## bare W(110) versus amorphous Si3N4 with 4.3 NH2 and 4.3 NH per nm², initial uptake of triethylaluminium after the inhibitor aniline (100 Pa; a layer with a one-molecule gap in each cell wherever it stays), precursor at 10 Pa
transition-state theory on r2SCAN+rVV10 (no better than guessing on published processes) results
remark: this method missed its lab check on sticking probabilities; first steps on ideal surfaces, not a film's selectivity; one patch of a glass that a learned potential made; the slab has a lower form; this approach missed its lab check on selectivity; uptake on W(110) may be too high
log10[uptake rate on W(110) / uptake rate on Si₃N₄] at 150 °C: 0.0
log10[uptake rate on W(110) / uptake rate on Si₃N₄] at 250 °C: 0.1
log10[uptake rate on W(110) / uptake rate on Si₃N₄] at 350 °C: 0.6